First-principles data

| crystal | space group | method | mean atomic volume [Å³ per atom] |
|---|---|---|---|
| NaCa2GdTe4 | I4/mmm | r2SCAN | 32.1 |
| sodium copper zinc telluride (NaCuZnTe2) | R3m | r2SCAN | 25.5 |